PBEsol gives the (11-20) face of titanium iron antimonide (Ti<sub>2</sub>Fe<sub>3</sub>Sb<sub>2</sub>) (space group R3m, #160) (4.2 Å thin film) an electron affinity of 4.0 eV.
r2SCAN+SOC predicts that a neutral vacant W site (site 1 of 7) in Ta-Nb-W compound Ta<sub>4</sub>NbW<sub>11</sub> (space group P-4m2, #115) (32-atom host supercell, chemical potentials taken from the elemental phases) (remark: doubtful: it includes the strain energy of another functional's geometry) has a defect formation energy of 4.4 eV.
HSE06 predicts that the (110) wolframite-type scandium tantalate surface (3.7 Å thin film) has a surface energy of 1.1 J/m².
HSE06 predicts that substitutional Ga on the Zn site in cesium gold zinc telluride (CsAuZnTe<sub>2</sub>) (space group C2/m, #12) (1 in every 6 substituted) (remark: doubtful: it includes the strain energy of another functional's geometry) has a substitution energy of 1.1 eV.
r2SCAN gives In substituting for Au (site 1 of 2) in Au3Ag (space group I4/mmm) (1 in 24) a lattice constant a of 4.131 Å, a lattice constant c of 8.242 Å, a mean distance from the doped site to its 12 nearest neighbours of 2.931 Å and a change in volume per atom of 0.617 %.
r2SCAN gives lead aluminum titanium oxide (PbAl<sub>2</sub>TiO<sub>6</sub>) (space group C2/c, #15) a hole mass (harmonic mean over directions) of 1.439 m_e.
r2SCAN+D3(BJ)-ATM predicts that the Ti-Nb-Ga compound Ti<sub>4</sub>NbGa<sub>3</sub> (space group I4/mcm, #140) has a calculated band gap of 0.0 eV.
HSE06 predicts that a neutral vacant Pt site (site 1 of 5) in Pt-Cu compound Pt<sub>5</sub>Cu<sub>3</sub> (space group P1, #1) (24-atom host supercell, Cu-rich regime) (remark: doubtful: it includes the strain energy of another functional's geometry) has a defect formation energy of 1.4 eV.
optB88-vdW predicts that the Pt-Al compound Pt<sub>5</sub>Al<sub>3</sub> (space group Pbam, #55) has a density of states within about 0.4 eV of the Fermi level of 0.290 states/eV per atom.
HSE06 predicts that Lu substituting for Mo in 2H-MoTe2 (space group P63/mmc) (1 in 8) (remark: doubtful: it includes the strain energy of another functional's geometry) has a substitution energy of 0.3 eV.
r2SCAN predicts that substitutional Zn on the Ir site in B2 AlIr (space group Pm-3m, #221) (1 in every 16 substituted) has a substitution energy of 2.0 eV.
HSE06 gives the (100) Sc<sub>4</sub>CS<sub>3</sub> surface (space group I4/mmm, #139) (7.6 Å thin film) a density of states within about 0.2 eV of the Fermi level of 0.276 states/eV per atom.